Calculated properties

According to DFT-LDA, a 6-layer stack of WS2 in AbA BcB AbA BcB CaC AbA stacking (sites labeled bottom to top, uppercase for anions and lowercase for cations) (remark: not checked against measurements) has an a (fixed at the monolayer value) of 3.131 Å, an out-of-plane potential difference (top minus bottom, in vacuum) of -238.8 mV and an OOP 2D polarization (positive when pointing up) of -2.114 pC/m.